Simulation summary

Q: What does r²SCAN with spin–orbit coupling give for Zr5RuSb3 in P63/mcm (cell and coordinates from the r²SCAN meta-GGA)?
A: The ballistic conductance per unit area across the (0001) plane is 0.451 ×10¹⁵ S/m², the ballistic conductance per unit area across the (10-10) plane is 0.295 ×10¹⁵ S/m², the ballistic conductance per unit area across the (11-20) plane is 0.297 ×10¹⁵ S/m² and the ballistic conductance per unit area across the (10-11) plane is 0.408 ×10¹⁵ S/m².

Q: What does LAK give for LuCoC2 in Amm2 (r2SCAN-relaxed structure, a < b < c)?
A: The ballistic conductance per unit area across the (001) plane is 0.255 ×10¹⁵ S/m², the ballistic conductance per unit area across the (100) plane is 0.468 ×10¹⁵ S/m², the ballistic conductance per unit area across the (010) plane is 0.239 ×10¹⁵ S/m², the ballistic conductance per unit area across the (110) plane is 0.410 ×10¹⁵ S/m², the ballistic conductance per unit area across the (101) plane is 0.430 ×10¹⁵ S/m² and the ballistic conductance per unit area across the (011) plane is 0.277 ×10¹⁵ S/m².